DFT results

Q: What does r²SCAN give for ScV5Ge5 in C2/m, monoclinic (remark: the magnetic order is undecided)?
A: The highest magnetic moment on any atom is 1.80 μ_B, the magnetization is 0.06 T and the Fermi-level spin polarization magnitude is 3 %.

Task: estimate the r2SCAN+rVV10 result for La5Sb4Te in Immm, orthorhombic.
Answer: magnetic moment 0.0 Bohr magnetons per atom